Simulation summary

compound & symmetry & case & functional & remark & result \\
\hline
Cs5HBr4(0 0 1) surface & No. 139 & 17.6 Å thick film & DFT (r2SCAN) & - & electron affinity χ 0.7 eV \\
YPt2Cu2(1 0 0) surface & No. 139 & 3.7 Å thick film & r2SCAN+SOC & doubtful: it includes the strain energy of another functional's geometry & γ_surf 1.5 J/m² \\